Calculated properties

MgB (P63/mmc, No. 194); r²SCAN; density: 2.214 g/cm³; mean distance to the nearest neighbour: 2.060 Å; lattice constant a: 4.345 Å; lattice constant c: 3.222 Å; mean distance from the Mg site to its 3 nearest neighbours: 2.509 Å
PdO2 (P42/mnm, No. 136), 8 GPa; revPBE; density of states within about 0.2 eV of the Fermi level: 0.765 states/eV per atom
TeMoO6 (P4/mbm, No. 127), 15 GPa; r²SCAN; lattice constant a: 5.044 Å; lattice constant c: 7.417 Å; density: 5.624 g/cm³; mean distance to the nearest neighbour: 1.861 Å; shortest distance from Te to its first shell of neighbours: 1.854 Å; longest distance from Te to its first shell of neighbours: 1.866 Å
SnGeS3Se (Ima2, No. 46), +3% biaxial strain in (001), no Poisson relaxation; PBEsol; energy relative to the unstrained cell: 11.65 meV/atom; mean in-plane stress, positive in tension: 2.729 GPa
RhPt2Pd2Au3 (P2/m); TPSS; theoretical band gap: 0.0 eV
Sb2RuFeO6 (C2/m, No. 12), 10 GPa; PBE; lattice constant a: 5.772 Å; lattice constant b: 5.281 Å; lattice constant c: 7.621 Å; density: 7.104 g/cm³; mean distance to the nearest neighbour: 1.948 Å; shortest distance from Fe to its first shell of neighbours: 1.871 Å
ordered W0.5Mo0.5Se2 (P-6m2, No. 187), +0.8% (0001) biaxial strain; PBE+D3(BJ) (remark: doubtful); static permittivity: 14
Mn2P2O7 (P21/c), +0.8% biaxial strain in the (001) plane; LDA (remark: not the ground state); net moment: 0.9 μB/atom
Cd2SSe (P3m1), +0.5% uniaxial strain along [0001]; PBEsol (remark: without LO-TO splitting); top optical phonon: 263 cm-1
ordered Ga0.5Al0.5Bi (P3m1, No. 156), [0001] axis strained uniaxially by -1.5%; PBEsol; lattice constant a: 4.487 Å; lattice constant c: 7.252 Å; density: 6.760 g/cm³; mean distance to the nearest neighbour: 2.733 Å; shortest distance from Ga to its first shell of neighbours: 2.728 Å; longest distance from Ga to its first shell of neighbours: 2.739 Å
CuZnSi2 (Pmn21, No. 31); PBEsol; theoretical band gap: 0.0 eV
InSc2YN4 (I-4m2, No. 119); PET-OMat-S (machine-learned potential); bulk modulus: 167 GPa
PbSnSSe (Pm, No. 6), [010] axis strained uniaxially by -2.25%; LDA; energy relative to the unstrained cell: 2.200 meV/atom; uniaxial stress, positive in tension: -1.226 GPa
VTaN2 (Imm2, No. 44), [010] axis strained uniaxially by -1.5%; PBE; lattice constant a: 2.884 Å; lattice constant b: 10.96 Å; lattice constant c: 4.953 Å; density: 11.02 g/cm³; mean distance to the nearest neighbour: 2.116 Å; shortest distance from V to its first shell of neighbours: 2.117 Å
CoNiAl (P3m1); PBE+D2; theoretical band gap: 0.0 eV
CoMnGe (P63/mmc, No. 194), +1% (0001) biaxial strain; PBEsol; strain normal to the (0001) plane: -0.477 %